Relaxed structures from a DFT study of these cases:
- a Si vacancy with added 2 H near the interface of amorphous SiO2 on amorphous InGaZnO4
- a Si vacancy near the interface of amorphous SiO2 on amorphous InGaZnO4

They can include metastable forms and reference structures, such as a clean host or a free molecule. Learned potentials proposed many of the starting structures, and made any amorphous part.

A periodic cell (Ga20H2In20O150Si34Zn20), relaxed in r2SCAN:
246
Lattice="11 0 0 0 11 0 0 0 26.3236" pbc="T T T"
O 4.797 10.299 0.029
Si 9.349 10.085 0.091
O 7.657 9.972 0.165
O 9.793 0.557 0.428
O 6.749 1.893 0.419
O 1.575 7.484 0.52
Zn 8.865 2.148 0.629
O 4.668 3.755 0.572
Zn 0.475 5.789 0.596
Ga 6.311 0.154 0.734
O 2.196 2.521 0.733
O 2.15 10.449 0.817
In 5.43 5.801 0.936
O 9.569 6.032 0.996
O 6.671 7.473 1.151
O 10.029 9.039 1.159
In 8.661 7.582 1.906
Ga 0.941 8.72 1.912
Zn 3.01 3.893 1.995
In 1.919 1.017 2.204
O 9.044 3.245 2.195
O 1.072 4.74 2.205
O 6.075 10.774 2.493
O 4.317 5.411 2.68
Zn 4.645 9.377 2.732
O 2.736 8.463 2.837
Ga 10.694 3.622 2.87
O 10.966 7.486 3.088
O 0.752 10.249 3.139
O 6.005 2.845 3.165
O 0.444 2.013 3.306
O 3.535 10.938 3.336
O 3.142 2.544 3.455
Zn 7.865 2.497 3.495
O 8.174 8.55 3.677
Ga 5.561 4.512 3.796
Zn 3.68 6.995 3.757
O 7.02 5.631 3.924
Zn 0.798 5.915 3.92
Zn 7.424 10.293 3.87
In 5.053 1.21 4.026
O 8.566 0.833 4.24
Ga 2.265 9.855 4.155
O 5.152 8.218 4.286
O 10.365 4.532 4.506
In 10.652 0.622 4.66
In 9.968 8.194 4.796
O 2.426 6.141 4.933
Zn 6.85 7.409 4.893
Ga 2.574 2.22 5.191
O 6.184 10.886 5.287
O 1.757 0.57 5.396
In 8.398 4.932 5.39
O 4.769 4.579 5.455
O 7.294 3.139 5.574
O 2.658 9.023 5.708
O 10.535 9.865 5.783
O 4.275 1.895 5.93
O 8.606 6.954 5.852
Zn 5.056 9.322 5.999
O 0.202 7.007 6.089
O 10.119 1.867 6.315
O 1.871 3.573 6.276
Zn 10.877 3.663 6.334
Ga 3.163 4.988 6.291
In 7.933 1.228 6.371
Ga 1.905 7.535 6.5
Ga 5.634 3.496 6.742
O 6.232 7.957 6.979
O 9.456 4.769 7.287
In 2.003 10.5 7.26
O 3.054 6.415 7.428
Ga 9.992 6.631 7.485
O 6.151 1.823 7.619
O 6.596 4.91 7.644
O 4.246 10.153 7.586
O 8.137 10.527 7.561
Ga 4.516 0.973 7.7
Zn 10.019 9.841 7.669
O 4.01 3.912 7.916
Ga 7.509 8.836 7.974
O 2.745 1.283 8.198
O 1.559 8.628 8.158
Zn 10.38 1.675 8.345
Zn 5.607 6.589 8.323
O 9.217 8.122 8.285
O 0.321 0.002 8.475
O 8.511 2.22 8.463
Ga 2.403 3.051 8.477
Ga 7.954 4.024 8.607
O 0.357 6.162 8.749
O 0.564 3.266 8.767
Ga 6.868 1.427 9.409
In 2.256 6.986 9.371
O 4.339 7.645 9.474
Ga 10.75 4.699 9.646
O 5.046 0.716 9.695
O 6.841 9.058 9.696
In 4.753 9.622 9.767
O 6.647 3.273 9.907
Zn 4.86 4.092 9.876
O 8.917 4.962 9.902
Zn 0.907 9.685 9.99
O 3.13 3.05 10.273
O 6.201 6.031 10.431
O 3.396 5.58 10.522
O 2.821 10.16 10.751
O 7.665 0.658 10.898
O 10.274 10.326 10.861
In 3.142 1.156 11.029
O 1.365 8.028 11.077
In 8.342 9.567 11.054
Ga 7.881 5.888 11.196
O 0.472 5.012 11.325
Ga 4.703 6.742 11.272
O 9.722 2.551 11.41
Zn 2.315 4.303 11.515
O 8.905 7.355 11.657
Ga 10.516 0.919 11.79
In 7.689 2.643 11.821
O 1.222 1.608 11.959
O 4.691 8.53 11.992
O 5.64 2.604 12.262
In 0.085 6.953 12.32
Zn 10.473 3.897 12.601
O 7.645 4.654 12.555
In 2.647 8.94 12.707
O 4.402 5.697 12.962
O 7.545 9.423 13.044
O 3.573 1.275 13.117
O 9.876 0.1 13.39
O 2.104 6.911 13.443
Si 5.115 1.669 13.506
O 2.311 4.206 13.457
Ga 5.713 9.153 13.478
O 5.874 0.219 13.574
O 10.362 8.443 13.649
O 10.17 5.575 13.655
Zn 8.492 7.756 13.715
O 1.348 10.196 13.724
Zn 7.838 0.217 13.827
In 5.962 4.44 13.818
Si 3.019 5.635 13.885
O 6.567 7.323 13.88
In 1.799 2.089 13.973
O 8.166 2.119 14.021
Si 10.805 9.931 14.096
O 10.779 2.787 14.164
O 4.119 9.188 14.514
O 5.253 2.718 14.727
O 6.209 6.273 14.825
Si 9.386 2.611 14.984
Si 9.812 5.458 15.223
O 8.963 4.105 15.521
O 3.422 5.597 15.463
O 8.931 6.806 15.54
O 10.396 10.095 15.673
O 2.122 2.027 15.94
O 0.159 5.449 16.101
H 6.488 6.797 16.095
Si 4.112 9.708 16.073
O 9.684 1.618 16.227
O 5.407 10.666 16.215
H 8.306 6.908 16.291
O 7.915 10.779 16.413
O 2.789 10.521 16.498
Si 9.518 0.055 16.621
O 4.564 3.803 17.03
Si 3.624 5.103 17.002
O 6.712 7.214 17.014
Si 2.49 1.016 17.106
O 4.353 8.507 17.104
Si 6.54 0.197 17.213
O 6.367 1.796 17.39
Si 0.65 5.388 17.627
O 2.163 4.821 17.658
Si 5.351 7.468 17.847
Si 5.018 2.546 17.92
O 4.419 6.149 17.946
O 3.808 1.476 17.955
O 9.933 10.773 18.146
O 1.288 0.936 18.189
O 0.625 6.906 18.212
O 10.631 4.484 18.506
O 6.488 10.515 18.68
Si 10.946 0.689 19.026
O 10.093 2.033 19.319
O 5.84 8.043 19.297
O 5.385 3.069 19.415
O 2.63 8.053 19.546
Si 1.185 7.327 19.66
Si 10.372 3.539 19.792
Si 5.907 9.576 19.859
O 4.366 9.913 20.257
O 3.154 3.976 20.446
O 0.189 8.35 20.421
O 0.31 10.981 20.419
O 1.363 5.986 20.534
O 0.689 3.475 20.714
Si 4.736 3.819 20.673
O 9.147 4.098 20.716
Si 3.36 8.778 20.805
O 5.305 5.328 20.858
Si 1.807 4.548 21.097
O 6.741 9.776 21.221
Si 0.633 9.665 21.279
O 4.086 7.627 21.699
O 2.205 9.525 21.654
O 4.995 2.979 22.028
Si 5.051 6.382 22.057
Si 8.851 3.946 22.301
O 6.514 6.938 22.41
O 7.571 3.005 22.547
O 1.95 4.726 22.689
O 10.859 9.756 22.673
Si 6.785 10.341 22.759
O 6.104 0.805 22.883
O 8.929 8.01 22.852
Si 6.137 2.404 23.009
O 10.188 3.406 23.026
O 8.559 5.386 23.049
O 8.371 10.582 23.055
Si 7.873 6.864 23.235
O 4.406 5.556 23.323
Si 9.468 9.454 23.392
O 6.138 9.328 23.815
Si 2.953 5.063 23.895
O 5.8 2.868 24.527
Si 10.601 3.428 24.599
O 2.395 6.353 24.719
O 0.774 2.345 24.834
O 3 3.701 24.787
O 7.592 6.914 24.841
O 9.736 9.439 24.976
O 3.031 0.931 25.128
O 2.858 9.089 25.081
O 10.936 4.923 25.183
Si 2.285 2.375 25.439
O 9.167 3.159 25.351
In 8.73 5.258 25.643
In 6.206 8.456 25.641
Si 2.778 7.578 25.713
Si 3.189 10.481 25.896
Si 5.972 3.208 26.101
O 4.331 7.281 26.193
O 6.902 4.546 26.319

A periodic cell (Ga20H2In20O150Si34Zn20), relaxed in r2SCAN:
246
Lattice="11 0 0 0 11 0 0 0 26.3236" pbc="T T T"
O 6.894 4.548 0.009
Si 9.337 10.087 0.098
O 4.768 10.296 0.066
O 7.643 9.97 0.159
O 9.774 0.558 0.447
O 6.734 1.892 0.409
O 1.562 7.478 0.521
Zn 8.851 2.154 0.627
O 4.655 3.757 0.577
Zn 0.464 5.786 0.599
Ga 6.301 0.154 0.732
O 2.18 2.512 0.735
O 2.115 10.435 0.817
In 5.42 5.802 0.941
O 9.558 6.03 0.998
O 6.655 7.479 1.161
O 10.016 9.04 1.165
In 8.65 7.579 1.907
Ga 0.939 8.724 1.905
Zn 3.01 3.887 1.991
In 1.915 1.01 2.205
O 9.049 3.244 2.198
O 1.073 4.737 2.204
O 6.083 10.777 2.495
O 4.32 5.407 2.687
Zn 4.65 9.372 2.716
O 2.74 8.459 2.83
Ga 10.699 3.617 2.872
O 10.972 7.482 3.083
O 0.751 10.242 3.146
O 6.014 2.843 3.165
O 0.45 2.012 3.315
O 3.537 10.932 3.324
O 3.15 2.538 3.448
Zn 7.873 2.49 3.495
O 8.176 8.546 3.682
Ga 5.571 4.51 3.794
Zn 3.686 6.996 3.755
O 7.03 5.629 3.924
Zn 0.806 5.914 3.919
Zn 7.428 10.289 3.872
In 5.057 1.205 4.016
Ga 2.273 9.846 4.149
O 8.572 0.828 4.243
O 5.16 8.217 4.277
O 10.376 4.526 4.51
In 10.659 0.617 4.664
In 9.978 8.194 4.788
O 2.435 6.137 4.932
Zn 6.856 7.404 4.894
Ga 2.582 2.214 5.183
O 6.187 10.885 5.287
O 1.767 0.564 5.392
In 8.412 4.927 5.386
O 4.782 4.578 5.455
O 7.303 3.138 5.578
O 2.669 9.017 5.704
O 10.547 9.859 5.786
O 4.285 1.891 5.921
O 8.622 6.948 5.853
Zn 5.061 9.315 5.989
O 0.214 7.008 6.08
O 10.123 1.86 6.318
O 1.883 3.567 6.268
Zn 10.889 3.652 6.341
Ga 3.174 4.982 6.285
In 7.938 1.224 6.371
Ga 1.917 7.529 6.5
Ga 5.645 3.492 6.738
O 6.241 7.946 6.968
O 9.464 4.764 7.291
In 2.009 10.491 7.252
O 3.067 6.409 7.427
Ga 9.999 6.632 7.471
O 6.157 1.82 7.622
O 4.261 10.142 7.582
O 8.146 10.519 7.553
Ga 4.527 0.963 7.683
O 6.602 4.901 7.655
Zn 10.026 9.837 7.668
O 4.018 3.904 7.907
Ga 7.519 8.829 7.959
O 2.758 1.268 8.187
O 1.582 8.621 8.159
Zn 5.632 6.587 8.331
O 9.225 8.117 8.284
Zn 10.382 1.661 8.351
O 8.514 2.208 8.466
Ga 2.415 3.035 8.461
O 0.333 10.994 8.473
Ga 7.964 4.014 8.609
O 0.575 3.255 8.735
O 0.373 6.163 8.727
Ga 6.868 1.422 9.415
In 2.28 6.968 9.37
O 4.357 7.637 9.48
Ga 10.768 4.693 9.609
O 5.052 0.708 9.695
O 6.848 9.049 9.68
In 4.762 9.615 9.757
O 6.654 3.267 9.917
Zn 4.872 4.09 9.852
O 8.938 4.932 9.911
Zn 0.921 9.659 9.973
O 3.147 3.031 10.255
O 6.238 6.043 10.431
O 3.448 5.565 10.522
O 2.836 10.143 10.751
O 10.289 10.294 10.848
O 7.665 0.641 10.9
In 3.164 1.14 11.022
In 8.35 9.556 11.03
O 1.384 8.008 11.063
Ga 7.908 5.866 11.201
O 0.523 4.984 11.272
Ga 4.74 6.74 11.28
O 9.75 2.499 11.382
Zn 2.354 4.288 11.497
O 8.94 7.331 11.648
Ga 10.548 0.875 11.794
In 7.724 2.633 11.819
O 1.25 1.581 11.955
O 4.703 8.516 12.016
O 5.678 2.569 12.286
In 0.115 6.913 12.299
Zn 10.573 3.818 12.546
O 7.658 4.639 12.564
In 2.654 8.931 12.704
O 4.448 5.693 12.982
O 7.532 9.394 13.017
O 3.599 1.241 13.116
O 9.877 0.038 13.372
O 2.349 4.193 13.434
O 2.134 6.896 13.409
Si 5.137 1.641 13.527
Ga 5.708 9.139 13.515
O 5.886 0.189 13.626
O 10.309 5.466 13.608
Zn 8.517 7.764 13.663
O 10.4 8.387 13.658
O 1.347 10.174 13.733
Zn 7.854 0.187 13.784
In 5.968 4.408 13.816
Si 3.041 5.625 13.87
O 6.576 7.28 13.869
In 1.845 2.072 13.975
O 8.184 2.081 13.996
O 10.808 2.687 14.114
Si 10.807 9.886 14.106
O 4.11 9.18 14.546
O 5.246 2.7 14.744
Si 9.424 2.547 14.949
O 6.356 6.224 14.87
Si 9.844 5.413 15.152
O 3.43 5.612 15.446
H 7.843 6.346 15.428
O 8.798 6.654 15.384
O 9.038 4.044 15.482
O 10.348 10.038 15.671
O 2.123 2.223 15.948
O 0.122 5.566 16.11
Si 4.024 9.777 16.08
O 9.698 1.562 16.199
H 6.349 7.098 16.156
O 5.38 10.632 16.279
O 2.743 10.713 16.348
O 7.893 10.768 16.491
Si 9.501 0.013 16.636
O 4.584 3.866 17.045
Si 3.599 5.135 16.993
O 6.457 7.632 16.978
Si 2.471 1.156 17.074
O 4.016 8.633 17.209
Si 6.511 0.199 17.26
O 6.347 1.808 17.391
O 2.132 4.844 17.627
Si 0.627 5.442 17.628
Si 5.021 2.593 17.925
O 4.348 6.222 17.926
Si 5.12 7.637 17.871
O 3.789 1.548 17.953
O 1.269 1.028 18.148
O 0.644 6.944 18.247
O 9.966 10.766 18.152
O 10.616 4.519 18.499
O 6.415 10.582 18.755
Si 10.955 0.726 19.01
O 10.075 2.054 19.308
O 5.645 8.131 19.338
O 5.389 3.116 19.421
O 2.617 8.093 19.639
Si 1.174 7.36 19.706
Si 10.355 3.562 19.779
Si 5.818 9.644 19.925
O 0.369 0.018 20.39
O 3.133 3.996 20.425
O 0.161 8.383 20.45
O 4.302 10.006 20.399
O 1.339 6.011 20.572
O 0.67 3.494 20.704
Si 4.715 3.86 20.67
O 9.13 4.113 20.711
O 5.253 5.379 20.867
Si 3.323 8.824 20.909
Si 1.791 4.561 21.097
Si 0.6 9.71 21.292
O 6.705 9.785 21.263
O 4.059 7.67 21.792
O 2.144 9.534 21.754
O 4.976 3.022 22.026
Si 5.025 6.411 22.091
Si 8.835 3.957 22.296
O 6.498 6.952 22.429
O 7.552 3.019 22.543
O 10.767 9.858 22.644
O 1.954 4.708 22.691
Si 6.718 10.361 22.797
O 6.049 0.832 22.889
O 8.905 8.036 22.863
Si 6.111 2.431 23.006
O 10.17 3.412 23.023
O 8.551 5.4 23.045
O 8.293 10.6 23.136
Si 7.864 6.875 23.241
O 4.401 5.558 23.351
Si 9.422 9.487 23.408
O 6.046 9.353 23.844
Si 2.945 5.054 23.904
O 5.785 2.897 24.526
Si 10.584 3.426 24.595
O 2.376 6.341 24.725
O 0.756 2.342 24.833
O 2.987 3.691 24.795
O 7.585 6.921 24.849
O 9.741 9.449 24.983
O 3.011 0.919 25.136
O 2.847 9.081 25.085
O 10.92 4.919 25.185
O 9.149 3.158 25.346
Si 2.266 2.365 25.442
In 8.719 5.258 25.643
In 6.185 8.453 25.649
Si 2.764 7.568 25.714
Si 3.168 10.471 25.905
Si 5.959 3.213 26.103
O 4.317 7.272 26.196

A periodic cell (Ga20H2In20O150Si34Zn20), relaxed in r2SCAN:
246
Lattice="11 0 0 0 11 0 0 0 26.3236" pbc="T T T"
O 4.805 10.28 0.007
Si 9.334 10.065 0.077
O 7.644 9.944 0.173
O 9.78 0.533 0.428
O 6.761 1.875 0.448
O 1.576 7.471 0.514
O 4.67 3.711 0.574
Zn 0.463 5.783 0.6
Ga 6.31 0.135 0.74
Zn 8.87 2.13 0.662
O 2.192 2.513 0.743
O 2.158 10.438 0.82
In 5.421 5.765 0.9
O 9.554 6.018 0.996
O 6.661 7.437 1.133
O 10.03 9.011 1.127
In 8.643 7.575 1.899
Ga 0.94 8.716 1.905
Zn 3.009 3.887 2.002
In 1.91 1.01 2.209
O 9.041 3.257 2.208
O 1.072 4.745 2.213
O 6.061 10.772 2.498
O 4.322 5.407 2.667
Zn 4.632 9.381 2.741
O 2.722 8.46 2.844
Ga 10.691 3.635 2.884
O 10.966 7.484 3.084
O 0.744 10.25 3.132
O 6.002 2.859 3.183
O 0.432 2.017 3.299
O 3.521 10.939 3.342
O 3.134 2.547 3.463
Zn 7.86 2.515 3.508
Zn 3.68 6.99 3.748
O 8.176 8.569 3.664
Ga 5.57 4.532 3.803
O 7.031 5.65 3.925
Zn 0.813 5.926 3.925
Zn 7.413 10.307 3.889
In 5.039 1.221 4.027
Ga 2.249 9.853 4.161
O 8.556 0.85 4.258
O 5.144 8.22 4.279
O 10.373 4.552 4.522
In 10.647 0.64 4.668
In 9.972 8.205 4.786
O 2.433 6.158 4.948
Zn 6.846 7.429 4.887
Ga 2.574 2.235 5.203
O 6.159 10.897 5.288
O 1.755 0.587 5.396
In 8.409 4.971 5.405
O 4.778 4.615 5.465
O 7.299 3.186 5.589
O 2.669 9.037 5.72
O 10.578 9.868 5.766
O 4.276 1.919 5.932
O 8.606 6.993 5.859
Zn 5.032 9.335 5.99
O 0.206 7.037 6.11
O 10.124 1.903 6.313
O 1.879 3.593 6.292
Ga 3.17 5.013 6.306
In 7.939 1.282 6.385
Zn 10.884 3.696 6.359
Ga 1.905 7.563 6.538
Ga 5.646 3.551 6.765
O 6.223 7.974 6.954
O 9.463 4.819 7.316
In 2.014 10.527 7.262
O 3.023 6.42 7.467
Ga 10.013 6.671 7.515
O 8.177 10.539 7.484
O 6.152 1.87 7.63
Zn 10.045 9.861 7.645
O 4.252 10.182 7.591
Ga 4.521 1.004 7.693
O 6.613 4.969 7.657
O 4.021 3.952 7.925
Ga 7.515 8.87 7.907
O 2.751 1.314 8.191
O 1.584 8.658 8.19
Zn 10.375 1.704 8.346
O 9.218 8.161 8.295
Zn 5.639 6.633 8.358
O 0.327 0.037 8.455
O 8.511 2.279 8.458
Ga 2.405 3.079 8.464
Ga 7.975 4.088 8.621
O 0.561 3.301 8.762
O 0.366 6.202 8.791
Ga 6.841 1.519 9.43
In 2.285 7.001 9.427
O 4.354 7.659 9.491
O 6.84 9.128 9.617
O 5.042 0.757 9.698
Ga 10.765 4.725 9.676
In 4.751 9.649 9.76
O 6.65 3.362 9.919
Zn 4.854 4.137 9.926
O 8.93 4.977 9.965
Zn 0.942 9.725 9.989
O 3.126 3.093 10.257
O 6.257 6.121 10.48
O 3.48 5.619 10.66
O 2.834 10.205 10.758
O 10.313 10.393 10.838
O 7.704 0.763 10.862
In 8.368 9.674 10.912
In 3.187 1.203 11.039
O 1.37 8.064 11.099
O 0.527 5.045 11.33
Ga 7.91 5.922 11.26
O 9.727 2.617 11.448
Ga 4.772 6.797 11.353
Zn 2.342 4.306 11.546
O 8.925 7.375 11.718
Ga 10.535 0.977 11.78
In 7.683 2.75 11.846
O 1.241 1.674 11.961
O 4.728 8.587 11.991
O 5.641 2.566 12.204
In 0.083 6.989 12.349
Zn 10.603 3.887 12.625
O 7.577 4.752 12.68
In 2.656 8.964 12.719
O 7.574 9.581 12.814
O 3.598 1.301 13.129
O 4.564 5.791 13.233
O 9.927 0.167 13.389
O 2.156 6.895 13.41
Si 5.136 1.732 13.498
O 2.402 4.189 13.463
Ga 5.713 9.374 13.451
O 5.903 0.288 13.643
O 10.232 5.552 13.64
Zn 7.897 0.268 13.703
Zn 8.415 7.954 13.679
O 10.358 8.489 13.68
O 1.357 10.247 13.727
Si 3.05 5.633 13.942
In 1.816 2.036 14
O 8.186 2.15 13.986
Si 10.819 9.979 14.104
O 10.819 2.809 14.231
In 6.103 4.539 14.158
O 6.554 7.995 14.347
O 4.013 9.326 14.434
O 5.294 2.757 14.733
H 6.088 7.29 14.862
Si 9.386 2.622 14.979
Si 9.749 5.466 15.17
O 8.775 6.762 15.401
O 8.885 4.115 15.459
O 3.198 5.563 15.554
O 5.828 5.985 15.73
O 10.397 10.151 15.677
O 2.155 1.807 15.946
Si 4.094 9.625 16.033
O 0.031 5.467 16.132
H 8.048 6.744 16.068
O 9.632 1.649 16.248
O 5.338 10.634 16.231
O 7.88 10.791 16.354
Si 9.473 0.075 16.613
O 2.778 10.306 16.674
O 4.522 8.288 16.826
O 6.593 6.484 16.9
O 4.386 3.698 17.078
Si 3.466 5.013 17.054
Si 6.509 0.172 17.174
Si 2.468 0.845 17.167
O 6.292 1.762 17.381
O 2.002 4.719 17.709
Si 0.513 5.343 17.652
Si 5.309 7.216 17.725
Si 4.929 2.462 17.949
O 3.763 1.348 18.029
O 4.223 6.07 18.035
O 9.848 10.756 18.143
O 1.23 0.841 18.213
O 0.512 6.856 18.242
O 10.482 4.447 18.521
O 6.543 10.454 18.626
Si 10.878 0.632 19.044
O 5.979 7.922 19.04
O 10.043 1.984 19.343
O 5.335 2.995 19.429
O 2.572 7.979 19.483
Si 1.129 7.27 19.662
Si 5.954 9.43 19.721
Si 10.302 3.493 19.811
O 4.397 9.739 20.058
O 0.168 8.305 20.445
O 0.23 10.927 20.444
O 3.124 3.932 20.477
O 1.332 5.945 20.55
O 0.644 3.445 20.699
Si 4.707 3.754 20.688
Si 3.354 8.7 20.706
O 9.089 4.038 20.756
O 5.31 5.252 20.852
Si 1.766 4.504 21.105
O 6.711 9.609 21.137
Si 0.641 9.621 21.279
O 4.097 7.565 21.608
O 2.241 9.51 21.559
O 4.971 2.919 22.045
Si 5.045 6.324 22.031
Si 8.819 3.886 22.343
O 6.507 6.874 22.401
O 7.548 2.94 22.601
O 1.903 4.678 22.701
O 10.915 9.671 22.705
Si 6.797 10.245 22.654
O 6.11 0.712 22.762
O 8.946 7.937 22.84
O 8.393 10.501 22.901
Si 6.113 2.302 23.001
O 10.171 3.359 23.049
O 8.53 5.327 23.091
Si 7.862 6.821 23.238
O 4.369 5.526 23.296
Si 9.477 9.397 23.352
O 6.184 9.271 23.769
Si 2.92 5.046 23.887
O 5.755 2.699 24.537
Si 10.599 3.402 24.618
O 2.374 6.352 24.693
O 0.776 2.323 24.845
O 2.991 3.699 24.801
O 7.586 6.902 24.841
O 9.68 9.442 24.944
O 3.034 0.923 25.134
O 2.854 9.08 25.074
O 10.935 4.902 25.189
Si 2.285 2.364 25.45
O 9.174 3.136 25.382
In 8.722 5.235 25.642
In 6.203 8.44 25.623
Si 2.77 7.565 25.698
Si 3.191 10.469 25.895
Si 5.958 3.151 26.083
O 6.865 4.516 26.22
O 4.325 7.256 26.164

A periodic cell (Ga20H2In20O150Si34Zn20), relaxed in r2SCAN:
246
Lattice="11 0 0 0 11 0 0 0 26.3236" pbc="T T T"
O 4.785 10.306 0.042
Si 9.342 10.095 0.102
O 7.65 9.98 0.169
O 9.784 0.565 0.448
O 6.742 1.9 0.404
O 1.571 7.484 0.52
Zn 8.858 2.161 0.622
O 4.666 3.763 0.566
Zn 0.472 5.788 0.597
Ga 6.304 0.164 0.733
O 2.19 2.521 0.731
O 2.137 10.448 0.816
In 5.428 5.807 0.938
O 9.567 6.033 0.995
O 6.668 7.479 1.151
O 10.024 9.043 1.163
In 8.659 7.581 1.905
Ga 0.94 8.721 1.911
Zn 3.01 3.892 1.992
In 1.919 1.016 2.203
O 9.047 3.247 2.196
O 1.072 4.739 2.204
O 6.077 10.779 2.493
O 4.319 5.41 2.682
Zn 4.647 9.375 2.729
O 2.739 8.461 2.836
Ga 10.697 3.619 2.872
O 10.969 7.483 3.086
O 0.753 10.245 3.142
O 6.009 2.842 3.162
O 0.448 2.012 3.311
O 3.536 10.935 3.335
O 3.145 2.54 3.45
Zn 7.869 2.492 3.493
O 8.174 8.546 3.679
Ga 5.566 4.508 3.794
Zn 3.682 6.994 3.759
O 7.025 5.626 3.925
Zn 0.8 5.912 3.924
Zn 7.428 10.29 3.867
In 5.057 1.206 4.023
O 8.569 0.83 4.239
Ga 2.268 9.851 4.155
O 5.157 8.215 4.286
O 10.371 4.524 4.511
In 10.654 0.618 4.662
In 9.971 8.19 4.794
O 2.431 6.133 4.933
Zn 6.854 7.402 4.895
Ga 2.577 2.211 5.186
O 6.19 10.882 5.287
O 1.759 0.562 5.396
In 8.405 4.922 5.391
O 4.775 4.573 5.455
O 7.296 3.132 5.575
O 2.655 9.015 5.707
O 10.524 9.863 5.785
O 4.277 1.886 5.926
O 8.612 6.944 5.851
Zn 5.068 9.315 5.998
O 0.206 7.004 6.083
O 10.118 1.858 6.319
O 1.877 3.564 6.273
Zn 10.881 3.652 6.345
Ga 3.168 4.98 6.289
In 7.934 1.218 6.371
Ga 1.909 7.526 6.505
Ga 5.639 3.487 6.74
O 6.241 7.949 6.983
O 9.456 4.761 7.292
In 2.005 10.488 7.259
O 3.057 6.405 7.43
Ga 9.994 6.625 7.478
O 6.153 1.814 7.62
O 4.254 10.139 7.583
O 8.129 10.524 7.575
Ga 4.521 0.959 7.692
O 6.595 4.894 7.657
Zn 10.013 9.84 7.671
O 4.013 3.901 7.909
Ga 7.514 8.828 7.985
O 2.752 1.267 8.196
O 1.569 8.617 8.161
Zn 5.625 6.581 8.331
O 9.223 8.115 8.283
Zn 10.379 1.661 8.353
O 8.511 2.207 8.469
Ga 2.407 3.036 8.463
O 0.325 10.991 8.475
Ga 7.953 4.01 8.621
O 0.568 3.255 8.746
O 0.364 6.153 8.735
Ga 6.872 1.405 9.409
In 2.265 6.968 9.377
O 4.349 7.631 9.478
Ga 10.755 4.689 9.627
O 5.049 0.699 9.693
O 6.848 9.036 9.708
In 4.762 9.608 9.766
O 6.647 3.25 9.92
Zn 4.867 4.085 9.854
O 8.924 4.942 9.912
Zn 0.9 9.654 9.979
O 3.142 3.03 10.259
O 6.223 6.022 10.431
O 3.422 5.565 10.524
O 2.826 10.134 10.743
O 7.659 0.624 10.899
O 10.274 10.297 10.855
In 3.143 1.132 11.01
O 1.359 8.006 11.071
In 8.345 9.533 11.081
Ga 7.894 5.868 11.215
O 0.495 4.985 11.295
Ga 4.729 6.735 11.272
O 9.743 2.511 11.39
Zn 2.324 4.28 11.492
O 8.913 7.336 11.674
Ga 10.534 0.882 11.796
In 7.718 2.598 11.819
O 1.239 1.577 11.948
O 4.697 8.515 12.008
O 5.661 2.552 12.284
In 0.092 6.915 12.323
Zn 10.513 3.853 12.581
O 7.645 4.612 12.554
In 2.641 8.931 12.695
O 4.446 5.664 12.958
O 3.579 1.218 13.108
O 7.543 9.375 13.084
O 9.873 0.048 13.382
O 2.342 4.181 13.432
O 2.137 6.888 13.398
Si 5.114 1.61 13.518
Ga 5.702 9.137 13.51
O 5.881 0.171 13.597
O 10.239 5.498 13.633
In 5.936 4.34 13.749
O 10.402 8.404 13.666
O 1.351 10.188 13.736
Si 3.04 5.614 13.849
O 6.517 7.233 13.786
Zn 8.516 7.742 13.756
Zn 7.849 0.175 13.857
In 1.822 2.063 13.97
O 8.174 2.078 14.013
O 10.794 2.7 14.118
Si 10.81 9.899 14.109
O 4.105 9.18 14.534
O 5.225 2.666 14.738
O 6.321 6.209 14.815
Si 9.413 2.571 14.962
Si 9.741 5.48 15.186
H 7.29 6.269 15.227
O 3.474 5.614 15.41
O 8.664 6.654 15.417
O 9.007 4.053 15.497
O 10.363 10.057 15.679
O 2.113 2.166 15.947
O 0.07 5.587 16.112
Si 4.041 9.772 16.067
O 9.706 1.585 16.212
O 5.368 10.677 16.243
O 2.734 10.652 16.386
O 7.893 10.795 16.435
Si 9.504 0.036 16.629
O 6.561 7.92 16.828
H 7.417 7.48 16.884
O 4.529 3.824 17.035
Si 3.666 5.173 16.959
Si 2.461 1.11 17.082
Si 6.513 0.209 17.228
O 4.127 8.617 17.184
O 6.339 1.812 17.391
O 2.189 5.021 17.619
Si 0.63 5.486 17.607
O 4.606 6.203 17.792
Si 5.284 7.662 17.789
Si 4.997 2.572 17.922
O 3.778 1.51 17.962
O 1.256 0.989 18.156
O 9.927 10.774 18.157
O 0.559 6.973 18.262
O 10.69 4.496 18.489
O 6.449 10.56 18.71
Si 10.935 0.717 19.017
O 10.077 2.058 19.31
O 5.765 8.088 19.298
O 5.373 3.106 19.411
O 2.603 8.051 19.604
Si 1.141 7.356 19.707
Si 10.391 3.562 19.774
Si 5.868 9.614 19.884
O 4.331 9.946 20.304
O 0.337 0.018 20.405
O 3.148 4.045 20.421
O 0.16 8.39 20.472
O 1.297 6.003 20.57
O 0.698 3.471 20.711
Si 4.726 3.861 20.666
O 9.167 4.137 20.697
Si 3.337 8.797 20.849
O 5.303 5.366 20.861
Si 1.792 4.569 21.099
O 6.72 9.791 21.238
Si 0.62 9.716 21.3
O 4.075 7.653 21.742
O 2.184 9.547 21.698
O 4.975 3.015 22.019
Si 5.049 6.407 22.073
Si 8.851 3.975 22.279
O 6.512 6.968 22.422
O 7.558 3.045 22.512
O 1.959 4.723 22.69
O 10.828 9.844 22.68
Si 6.757 10.369 22.772
O 6.085 0.84 22.868
O 8.927 8.047 22.852
Si 6.128 2.439 22.99
O 10.177 3.42 23.016
O 8.566 5.415 23.03
O 8.338 10.611 23.084
Si 7.88 6.89 23.232
O 4.412 5.564 23.333
Si 9.451 9.493 23.401
O 6.101 9.364 23.831
Si 2.958 5.064 23.899
O 5.807 2.9 24.513
Si 10.592 3.436 24.589
O 2.394 6.351 24.722
O 0.767 2.354 24.827
O 3 3.7 24.788
O 7.601 6.933 24.839
O 9.732 9.459 24.983
O 3.02 0.93 25.127
O 2.854 9.09 25.082
O 10.929 4.93 25.178
O 9.159 3.166 25.341
Si 2.276 2.376 25.437
In 8.728 5.268 25.637
In 6.201 8.464 25.642
Si 2.775 7.579 25.714
Si 3.18 10.482 25.898
Si 5.97 3.22 26.092
O 4.329 7.286 26.195
O 6.903 4.557 26.32
